## CsLiSO4 [F-43m], on the lattice of CsLiSeO4
WC results
theoretical band-gap energy: 5.06 eV

## β-molybdenum digermanide
rSCAN results
theoretical band-gap energy: 0.00 eV
measured: MoGe2 (phase not stated): band gap = 0 eV (metallic, no gap)